Calculations on *CH3CHCHCH2 → *CH2CHCHCH2 + *H over Ru(10-15) with r2SCAN+rVV10//rev-vdW-DF2 (remark: the same calculation in rev-vdW-DF2 missed its lab check) yield an activation barrier from the adsorbed reactant of 0.02 eV.